| Formula | Space group | Case | Functional | Remark | Surface energy [J/m²] | experiment |
|---|---|---|---|---|---|---|
| ε-InAu3(100) surface | - | 4.7 Å thick layer | DFT (PBE) | doubtful: it includes the strain energy of another functional's geometry | 0.69 | - |
| SnGeO4 | I-4m2 | (100) surface, 3.9 Å film | DFT (PBE) | - | 0.62 | - |
| hcp metallic silver(11-20) surface | P6_3/mmc, No. 194 | 5.9 Å thick layer | SCC-DFTB (tight binding) | - | 1.18 | Ag (Fm-3m): mean surface energy 1.14 J/m² |
| B1 barium monoselenide(110) surface | - | 14.1 Å thick layer | r2SCAN meta-GGA | doubtful: it includes the strain energy of another functional's geometry | 0.67 | - |
| intermetallic LiLu2Pt(110) surface | Fm-3m, No. 225 | 9.6 Å thick layer | r2SCAN meta-GGA | - | 1.15 | - |
| AlInPAs(11-20) surface | R3m, No. 160 | 6.2 Å thick layer | DFT (PBE) | - | 0.61 | - |
| Zr2TaC3 | P-3m1 | (10-10) surface, 8.4 Å film | r2SCAN meta-GGA | - | 3.48 | - |
| LiI | Fm-3m | (001) surface, 11.8 Å film | DFT-LDA | doubtful: it includes the strain energy of another functional's geometry | 0.18 | - |
| ruthenium silicide (Ru5Si3) | Pbam, No. 55 | (100) face, 10.4 Å thick layer | DFT-LDA | - | 2.89 | - |
| zinc-blende gallium monophosphide(110) surface | - | 15.6 Å thick layer | PET-OMAD-S (machine-learned potential) | - | 0.88 | surface energy 1.5 J/m² (single crystal, (110) face, indentation bend fracture) |
| titanium molybdenum nitride (Ti3MoN2) | Imm2, No. 44 | (100) face, 8.3 Å thick layer | DFT (PBEsol) | - | 2.13 | - |
| Heusler AlAu2Mn(110) surface | - | 4.4 Å thick layer | MACE-MPA-0 (machine-learned potential) | - | 0.84 | - |
| ZrSiC2 | R3m | (11-20) surface, 9.9 Å film | LAK | doubtful: it includes the strain energy of another functional's geometry | 1.10 | - |
| orthorhombic plumbous fluoride(001) surface | - | 3.9 Å thick layer | AM05 | - | 0.23 | - |
| Pb3S2Se(11-20) surface | P-3m1, No. 164 | 8.6 Å thick layer | DFT (PBE) | - | 0.24 | - |
| rock-salt RbCl | Fm-3m | (001) surface, 16.4 Å film | DFT-LDA | doubtful: it includes the strain energy of another functional's geometry | 0.17 | - |